formula	space group	method	DOS within ~0.2 eV of EF [states/eV per atom]	average band velocity magnitude at EF [10⁵ m/s]
cubic CaLaPdZn	F-43m, cubic	DFT (LDA)	0.659	4.728